According to RPBE, the (100) surface plane of Sc6Mg6ReAu11Sn12 (Pm) (remark: on the first side of (100), nearest to Mg and Sn) has an activation barrier Ea for dissociating gaseous H2 on the surface, calculated with the RPBE functional of 0.79 eV and a RPBE transition-state energy for H2 dissociation of 0.79 eV.
According to RPBE, the (001) surface plane of Ni3Pd (P4/nmm) (remark: on (001), next to Pd) has an activation barrier Ea for dissociating gaseous H2 on the surface, calculated with the RPBE functional of 0.30 eV, a RPBE transition-state energy for H2 dissociation of 0.30 eV and a dissociative chemisorption energy of H2 with fragments on neighbouring sites at the RPBE level of -0.29 eV.